Computed values

crystal, symmetry, system, theory, bulk modulus B [GPa]
Zr₂Te, P6₃/mmc, -, HSE06, 102
Nb2V2C3, C2/m, -, MACE-MPA-0 (machine-learned potential), 248
Y5AgSe8, I-4, -, PET-MAD-S 1.6 (machine-learned potential), 54
Zn₃HgMg₃S₇, R3m, -, PET-OMat-S (machine-learned potential), 58
NaIn2Br3, C2/m, C2 order with 50% unlike pairs, SevenNet-l3i5 (machine-learned potential), 13
Cs₂Te₅, C2/m, -, r2SCAN, 14
Co₃WMo, Cc, -, PET-OMat-S (machine-learned potential), 253
Ga₂Al₂InSb₅, Cm, Cm site ordering, PET-OMat-S (machine-learned potential), 43
LuCu2Al3, P6/mmm, -, PET-OMat-S (machine-learned potential), 98
V4WC4N, R-3m, -, PBEsol, 337
CaK₂H₄, I4/mmm, -, PBEsol, 21
ordered In₀.₅Al₀.₅S, R-3m, -, PBEsol, 63
TiSn2NbSe8, P3m1, on the lattice of TiSn2NbS8, r²SCAN+D3(BJ), 76
AgCuAuI2Br2, Ama2, -, GFN1-xTB (tight binding), 18
Ga₂Ir₃Ta, P4/mmm, under 5 GPa, r2SCAN, 291
Ti₂SiBiTe₂, P-4m2, -, r²SCAN+D3(BJ), 90